* PtNbSe4 in P2/m: r²SCAN+D3(BJ) average Pt-site bond length (6 nearest neighbors) 2.537 Å
* Hf3PtSe6Te2 in P2/m: r²SCAN+D3(BJ) average Pt-site bond length (6 nearest neighbors) 2.656 Å